crystal	case	method	remark	relative energy of the parent bulk polymorph, referenced to bulk monoclinic P21/c [meV per cation]
a free-standing (110) film of 12 cation layers cut from cubic (Fm-3m) HfO2	bare, held to its symmetry	LDA on r2SCAN+rVV10 geometries	not checked against measurements	166.0
slab model of the orthorhombic Pca21 Hf0.5Zr0.5O2 (111) surface (free-standing, 8 cation layers)	spontaneous polarization along c, Hf/Zr/Hf/Zr plane sequence, top and bottom surfaces each with 4 H2O added per 45 Å²	PBEsol on r2SCAN+rVV10 geometries	not checked against measurements	55.2
slab model of the orthorhombic Pca21 ZrO2 (011) surface (free-standing, 8 cation layers)	polar axis along c, 1 NH3 adsorbed on each surface per 38 Å² cell	one-shot HSE06 on r2SCAN+rVV10 orbitals and geometries	not checked against measurements	62.4